ordered BaTe0.5Se1.5 (#71) / r2SCAN+rVV10 (remark: metallic, and in good metals electrons carry most of the heat) / bulk-to-shear modulus ratio: 2.20 / longitudinal wave velocity: 3.49 km/s / vt: 1.86 km/s / mean sound speed: 2.08 km/s / TD: 192 K / minimum lattice thermal conductivity: 0.39 W/mK
MgMo2O4 (#8) / r2SCAN+U / bulk-to-shear modulus ratio: 2.46 / longitudinal wave velocity: 6.10 km/s / vt: 3.13 km/s / mean sound speed: 3.51 km/s / TD: 461 K / minimum lattice thermal conductivity: 1.3 W/mK
LaPd2CuGa2 (#65) / r2SCAN (remark: metallic, and in good metals electrons carry most of the heat) / bulk-to-shear modulus ratio: 2.76 / longitudinal wave velocity: 4.46 km/s / vt: 2.21 km/s / mean sound speed: 2.48 km/s / TD: 283 K / minimum lattice thermal conductivity: 0.73 W/mK
Ag6SiO4(SO4) (#141) / r2SCAN / bulk-to-shear modulus ratio: 3.68 / longitudinal wave velocity: 4.28 km/s / vt: 1.91 km/s / mean sound speed: 2.16 km/s / TD: 269 K / minimum lattice thermal conductivity: 0.79 W/mK